## TiO2:Sc,Ta (rutile, 1 Sc_Ti + 1 Ta_Ti in 16 f.u.), lowest arrangement found, stress-free, space group Fmm2, the ideal rutile cell's axes a ≤ b
PBEsol results
remark: not checked against measurements; functionals disagree on how polar it is; the cell is polar, so this may be a frozen ferroelectric's response; undoped rutile TiO2 comes out much too soft; includes local shifts around the defects
ionic polarization calculated from formal charges: 9.7 μC/cm2

## Hf-alloyed anatase TiO2 with 1 Hf on the Ti sublattice per 8 formula units, (101) film at +2% biaxial strain, space group P1, the ideal anatase cell's axes
r²SCAN+rVV10 results
remark: not checked against measurements; the cell is polar, so this may be a frozen ferroelectric's response; includes local shifts around the defects
ionic polarization calculated from formal charges: 1.8 μC/cm2

## perovskite-type SrTiO3 in which barium replaces 3 of the strontium atoms in 4 formula units, lowest arrangement found, (110) film clamped to the lattice of SrRuO3, space group Pmm2, pseudocubic axes a ≤ b
r²SCAN+rVV10 results
remark: not checked against measurements; for one orientation of the dopants; the cell is polar, so this may be a frozen ferroelectric's response; omits the quantum motion that keeps real SrTiO3 non-polar; includes local shifts around the defects
ionic polarization calculated from formal charges: 19.1 μC/cm2

## rutile cell of 12 TiO2 formula units with 1 Ti replaced with Zn and 1 O atom removed, minimum-energy configuration among those sampled, fully optimized, Pm symmetry, axes as in undistorted rutile, ordered a ≤ b
LDA results
remark: not checked against measurements; the cell is polar, so this may be a frozen ferroelectric's response; undoped rutile TiO2 comes out much too soft; includes local shifts around the defects
ionic polarization calculated from formal charges: 11.6 μC/cm2

## perovskite-type SrTiO3, (110) film clamped to the lattice of SrRuO3, space group Cc, pseudocubic axes a ≤ b
r²SCAN+rVV10 results
remark: not checked against measurements; functionals disagree on how polar it is; the cell is polar, so this may be a frozen ferroelectric's response; its symmetry isn't settled; omits the quantum motion that keeps real SrTiO3 non-polar
ionic polarization calculated from formal charges: 11.0 μC/cm2

## a (101) superlattice of rutile TiO2 and HfO2, 1 and 1 cation planes in turn, stress-free, space group Pc, the ideal rutile cell's axes
PBEsol results
remark: not checked against measurements; the cell is polar, so this may be a frozen ferroelectric's response; undoped rutile TiO2 comes out much too soft
ionic polarization calculated from formal charges: 15.9 μC/cm2

## anatase TiO2 supercell of 8 formula units with 1 Ti replaced by Dy and 1 H added interstitially, space group P1, fully optimized lattice, most stable atomic arrangement found, axes referred to ideal anatase with a ≤ b
r²SCAN+rVV10 results
remark: not checked against measurements; the cell is polar, so this may be a frozen ferroelectric's response; includes local shifts around the defects
ionic polarization calculated from formal charges: 5.7 μC/cm2

## (In, Li) co-doped rutile TiO2 (2 Ti-site In and 2 interstitial Li in 8 f.u.), most stable ordering identified (C2), optimized at zero stress, undistorted rutile axes labeled so that a ≤ b
PBEsol results
remark: not checked against measurements; the cell is polar, so this may be a frozen ferroelectric's response; undoped rutile TiO2 comes out much too soft; includes local shifts around the defects
ionic polarization calculated from formal charges: 6.2 μC/cm2

## Te-alloyed anatase TiO2 with 1 Te on the Ti sublattice per 8 formula units, stress-free, space group Cm, the ideal anatase cell's axes a ≤ b
PBEsol results
remark: not checked against measurements; functionals disagree on whether it's polar; the cell is polar, so this may be a frozen ferroelectric's response; includes local shifts around the defects
ionic polarization calculated from formal charges: 4.5 μC/cm2

## perovskite-type SrTiO3 in which hafnium replaces 1 of the titanium atoms in 4 formula units, (111) film biaxially strained by 0%, P1 structure, pseudo-cubic cell with a ≤ b ≤ c
LDA results
remark: not checked against measurements; for one orientation of the dopants; the cell is polar, so this may be a frozen ferroelectric's response; omits the quantum motion that keeps real SrTiO3 non-polar; includes local shifts around the defects
ionic polarization calculated from formal charges: 9.3 μC/cm2

## rutile TiO2 with 1 Ti replaced by Ge in a supercell of 8 formula units, coherent (101) epilayer on MoO2 substrate, SG P1, ideal rutile crystal axes
LDA results
remark: not checked against measurements; the cell is polar, so this may be a frozen ferroelectric's response; undoped rutile TiO2 comes out much too soft; includes local shifts around the defects
ionic polarization calculated from formal charges: 3.6 μC/cm2

## perovskite SrTiO3 with 1 Ba for Sr in 4 formula units, (001) film clamped to the lattice of SrMoO3, space group Pmm2, pseudocubic axes a ≤ b
PBEsol results
remark: not checked against measurements; for one orientation of the dopants; the cell is polar, so this may be a frozen ferroelectric's response; its symmetry isn't settled; omits the quantum motion that keeps real SrTiO3 non-polar; includes local shifts around the defects
ionic polarization calculated from formal charges: 20.7 μC/cm2